Computed values

Co5V2O8(OH)4 (space group C2/m) / r²SCAN+U / mean Bader atomic volume of cobalt: 9.0 Å³ / mean Bader atomic volume of vanadium: 7.5 Å³ / mean Bader atomic volume of oxygen: 13.1 Å³ / mean Bader atomic volume of hydrogen: 2.0 Å³
Ti3Fe2P6O24Te (space group P1) / r²SCAN+U / mean Bader atomic volume of iron: 11.3 Å³ / mean Bader atomic volume of titanium: 7.7 Å³ / mean Bader atomic volume of phosphorus: 2.8 Å³ / mean Bader atomic volume of oxygen: 15.3 Å³ / mean Bader atomic volume of tellurium: 14.7 Å³
Cu3Pt4Mg (space group Pmma) / r²SCAN / mean Bader atomic volume of magnesium: 4.8 Å³ / mean Bader atomic volume of platinum: 18.7 Å³ / mean Bader atomic volume of copper: 10.5 Å³
Ag2Cu2La (space group I4/mmm) / r²SCAN / mean Bader atomic volume of lanthanum: 22.7 Å³ / mean Bader atomic volume of copper: 16.7 Å³ / mean Bader atomic volume of silver: 20.3 Å³
NbNaO2F2 (space group P2_1/c) / r²SCAN / mean Bader atomic volume of sodium: 8.5 Å³ / mean Bader atomic volume of niobium: 9.0 Å³ / mean Bader atomic volume of oxygen: 15.3 Å³ / mean Bader atomic volume of fluorine: 15.7 Å³
Cr4OF11 (space group P-1) / r²SCAN+U / mean Bader atomic volume of chromium: 7.3 Å³ / mean Bader atomic volume of oxygen: 13.2 Å³ / mean Bader atomic volume of fluorine: 12.8 Å³
NpTlRb2Se4 (space group P2/m) / r²SCAN+rVV10 / mean Bader atomic volume of rubidium: 28.8 Å³ / mean Bader atomic volume of thallium: 24.4 Å³ / mean Bader atomic volume of neptunium: 21.6 Å³ / mean Bader atomic volume of selenium: 37.0 Å³
IrRu3Y2 (space group R-3m) / r²SCAN / mean Bader atomic volume of yttrium: 14.2 Å³ / mean Bader atomic volume of ruthenium: 18.7 Å³ / mean Bader atomic volume of iridium: 21.7 Å³
CsGa3I8 (space group C2/m) / r²SCAN+rVV10 / mean Bader atomic volume of cesium: 42.3 Å³ / mean Bader atomic volume of gallium: 18.6 Å³ / mean Bader atomic volume of iodine: 51.6 Å³
cubic Laves phase Co2Ta / r²SCAN / mean Bader atomic volume of tantalum: 14.6 Å³ / mean Bader atomic volume of cobalt: 12.0 Å³
RuAg6F12 (space group R-3) / r²SCAN / mean Bader atomic volume of silver: 18.7 Å³ / mean Bader atomic volume of ruthenium: 10.2 Å³ / mean Bader atomic volume of fluorine: 13.7 Å³
Y2AgIn2 (space group C2/m) / r²SCAN / mean Bader atomic volume of yttrium: 18.4 Å³ / mean Bader atomic volume of silver: 26.6 Å³ / mean Bader atomic volume of indium: 32.2 Å³